Simulation summary

trigonal MgRb3Ge2Br9 (P-3m1) / r²SCAN+rVV10 / calculated bandgap 2.1 eV
tetragonal In3PdMg4 (P4/mmm) / r2SCAN / perceptual lightness L* 92 / a* value -1 / b* 3 / chroma (C*ab) 3
Ba6Si2HBr3 (C2/m) / r²SCAN+rVV10 / calculated Eg (direct) 0.30 eV
tetragonal Pu3AgRb4O12 (I4/m) / r²SCAN+U / EFG tensor eigenvalue Vzz for Rb 2.67 ×10²¹ V/m² / electric field gradient asymmetry η at the rubidium nucleus 0.39 / size of the Rb NMR quadrupolar coupling CQ 8.63 MHz / maximum rubidium nuclear quadrupole resonance (NQR) frequency 4.42 MHz / EFG tensor eigenvalue Vzz for Ag -1.51 ×10²¹ V/m² / electric field gradient asymmetry η at the silver nucleus 0.00
Rb4GeSiSe6 (Cm) / r²SCAN+rVV10 / density of states effective mass for electrons 1.3 m0 / 300 K effective density of conduction-band states NC 3.5e+19 per cm³ / energy separation between the two lowest conduction bands 0.98 eV / valence-band hole effective mass 2.2 m0 / hole DOS mass mdh 2.1 m0 / effective valence band density of states (300 K) 7.5e+19 per cm³
CuZn2 (Pnma) / r2SCAN / perceptual lightness L* 75 / a* value 23 / b* -10 / chroma (C*ab) 25
monoclinic MnKRbI4 (P2_1/m) / r²SCAN+U+rVV10 / energy above the convex hull 7 meV/atom / density 3.83 g/cm^3 / formation energy per atom including spin-orbit coupling -1.316 eV per atom
rhombohedral InScNa2I6 (R3) / r²SCAN+rVV10 / energy above the convex hull 51 meV/atom / cohesive energy 3.00 eV per atom / density 4.21 g/cm^3 / formation energy per atom including spin-orbit coupling -1.201 eV per atom
Rb8I3BrCl4 (R-3m) / HSE06 / calculated bandgap 5.0 eV
FeSbS (P21/c) / r²SCAN with spin–orbit coupling / r2SCAN-calculated gap including spin-orbit effects 0.83 eV
LaAsO3 (R-3m) / r²SCAN+rVV10 / hole eff. mass (ab plane) 5.9 m0 / hole effective mass along c 4.6 m0
orthorhombic GaZn2 (Cmcm) / r2SCAN / Zn 3d contribution to N(EF) in states per eV per Zn atom 0.008 / Ga 4s contribution to N(EF) in states per eV per Ga atom 0.10 / Ga 4p contribution to N(EF) in states per eV per Ga atom 0.28
orthorhombic La3AsO7 (Cmcm) / r2SCAN / density of states effective mass for electrons 0.78 m0 / 300 K effective density of conduction-band states NC 1.7e+19 per cm³ / energy separation between the two lowest conduction bands 1.34 eV / valence-band hole effective mass 6.5 m0 / hole DOS mass mdh 8.9 m0 / effective valence band density of states (300 K) 6.6e+20 per cm³
orthorhombic Ir5RuV6 (Cmmm) / r2SCAN / elastic stiffness constant C11 359 GPa / elastic stiffness constant C12 232 GPa / elastic stiffness constant C13 207 GPa / elastic stiffness constant C22 361 GPa / elastic stiffness constant C23 210 GPa / elastic stiffness constant C33 409 GPa
monoclinic Ga5Ag6Mg (C2/m) / r2SCAN / EFG tensor eigenvalue Vzz for Mg -1.04 ×10²¹ V/m² / electric field gradient asymmetry η at the magnesium nucleus 0.17 / size of the Mg NMR quadrupolar coupling CQ 5.02 MHz / maximum magnesium nuclear quadrupole resonance (NQR) frequency 1.50 MHz
monoclinic Sn2FeLa8 (C2/m), 119Sn Mössbauer resonance / r2SCAN / Sn Mössbauer shift δ (w.r.t. CaSnO3 or SnO2) 1.81 mm/s / quadrupole splitting (QS) at the Sn site 0.39 mm/s / EFG tensor eigenvalue Vzz for Sn -4.23 ×10²¹ V/m² / electric field gradient asymmetry η at the tin nucleus 0.85
monoclinic C4H8Br2CuN2O4 (C2/c) / r²SCAN+rVV10 / effective electron mass at 4° to the c direction 14 m0 / electron mass parallel to the b-axis 24 m0
monoclinic ThNa2Cs2Se4 (C2/m) / r²SCAN with spin–orbit coupling / valence-band spin-splitting energy 0.00 meV / VB spin-splitting coefficient α 0.00 eV Å / conduction-band spin splitting 0.00 meV / conduction band spin splitting parameter αc 0.00 eV Å
orthorhombic PtRuLa3 (Pnma) / r2SCAN / EFG tensor eigenvalue Vzz for Ru -9.49 ×10²¹ V/m² / electric field gradient asymmetry η at the ruthenium nucleus 0.93 / size of the Ru NMR quadrupolar coupling CQ 106 MHz / maximum ruthenium nuclear quadrupole resonance (NQR) frequency 28.2 MHz
La2RuZn6 (C2/m) / r2SCAN / K0 65 GPa
triclinic C10H5FO3 (P-1) / r²SCAN+rVV10 / average electron effective mass 2.10 m0
monoclinic OsTlNa2Br8 (P2/m) / HSE06 / calculated Eg (direct) 1.03 eV
triclinic Mn3NiLi3O8 (P-1) / r²SCAN+U / site-resolved magnetic moment (Ni) -1.66 μ_B
cubic SnMnRb2Br6 (Fm-3m) / r²SCAN+U+rVV10 / size of the Br NMR quadrupolar coupling CQ 158 MHz / maximum bromine nuclear quadrupole resonance (NQR) frequency 78.9 MHz